| compound | case | method | remark | layer-projected DOS at the Fermi energy, cation layer 7 [per eV per cation] | layer-projected DOS at the Fermi energy, cation layer 8 [per eV per cation] |
|---|---|---|---|---|---|
| wurtzite-phase Al0.67Sc0.33N(0001) layer between two niobium (111) contacts held at the same potential | 8 cation planes thick, ordered alloy with zigzag chains of the rarer cation, bcc Nb strained to fit the film, abrupt single-domain model, planes counted from the interface that the polarization points away from | r²SCAN+rVV10 | not checked against measurements; the electrode is strained by up to 5.3% | 0.0087 | 0.055 |